Simulation summary

Crystal, Case, Theory, Remark, Result
H2O adsorbed on a β-Si3N4(10-10) surface terminated with 4.5 NH2 nm⁻² and 4.5 NH nm⁻², "coverage 0.76 per nm², intact", HSE06-D3//r2SCAN+rVV10, not checked against measurements, Ead (negative values indicate attraction to the surface) -0.59 eV
the gas-phase dissociative electron attachment e⁻ + GeMe3(CH2Ph) → GeMe3⁻ + CH2Ph, -, PBE0-D3(BJ)//ωB97X-D3(BJ), not checked against measurements, "Eth (thermochemical, 0 K) 1.77 eV"
gas-phase reaction SiH2Me2 → SiH2Me + Me, -, a collision-limit estimate on ωB97M(2)//PBE0-D3(BJ), not checked against measurements, log10 of the upper limit to the high-pressure-limit rate constant (s⁻¹) at 200 °C -23.5; log10 of the upper limit to the high-pressure-limit rate constant (s⁻¹) at 300 °C -16.2; log10 of the upper limit to the high-pressure-limit rate constant (s⁻¹) at 400 °C -11.0
a-GaZnO (Ga:Zn = 2:1), "Ga atom (bonded to 4 O; 3.70 Å from the defect) at an O vacancy (charge +2; the missing O was bonded to 1 Ga and 2 Zn; nearest metals Ga at 1.9 Å, Zn at 2.9 Å, Ga at 2.9 Å, Zn at 3.0 Å and Zn at 3.1 Å)", LAK on r2SCAN geometries, such values missed their lab check; a learned potential made the glass, ⁷¹Ga quadrupole coupling C_Q (eQV_zz/h) 19.7 MHz